DFT results

Compound; Case; Functional; Remark; Energy change on dissociation at 0 K [eV]
the gas-phase dissociation IrMeCl2⁺ → IrCl2⁺ + CH3; -; ωB97M-V//ωB97X-D3(BJ); "not checked against measurements; a ground state's spin is unsure"; 2.93
the gas-phase dissociation SiHFBr2⁻ → SiHBr2 + F⁻; -; ωB97M-V//ωB97X-D3(BJ); not checked against measurements; 3.85
breakup of the free negative ion MnBr(CO)3⁻ into Mn(CO)3 and Br⁻ fragments; -; ωB97M-V//ωB97X-D3(BJ); "not checked against measurements; the double hybrid and the other functionals disagree"; 2.26
gas-phase dissociation 4-MeC6H4NH2⁺ → C7H7 (SMILES Cc1cc[c]cc1) + NH2⁺; parent molecule: 4-methylaniline; ωB97M-V//ωB97X-D3(BJ); not checked against measurements; 8.32
gas-phase dissociation TiCp(OMe)3⁻ → Ti(OMe)3⁻ + Cp; -; ωB97M-V//ωB97X-D3(BJ); not checked against measurements; 3.47
gas-phase dissociation IrCp(NMe3)⁺ (rearranged) → IrCp + NMe3⁺; -; ωB97M-V//ωB97X-D3(BJ); not checked against measurements; 4.22
gas-phase dissociation In(allyl)Me⁺ → In(allyl)⁺ + CH3; -; ωB97M-V//ωB97X-D3(BJ); not checked against measurements; 1.86
gas-phase dissociation GeMe2(OMe)2⁺ → GeMe2(OMe)⁺ + OCH3; -; ωB97M-V//ωB97X-D3(BJ); not checked against measurements; 1.28